Computed values

[Mn(C2H7NO)(OH)(H2O)3]+ (solvent: water) (octahedral, sextet, ligand bound by 1 alcohol OH and 1 amine N, protonated at coordinated alcohol O; ligand, in any protonation state: ethanolamine) was studied in B3LYP-D4/C-PCM with no outer waters, where its bond length from Mn to the ligand's amine N equals 2.270 Å, its bond length from Mn to the ligand's alcohol OH equals 2.313 Å, its bond length from Mn to hydroxide equals 2.013 Å, its shortest bond length from Mn to water equals 2.284 Å and its longest bond length from Mn to water equals 2.308 Å.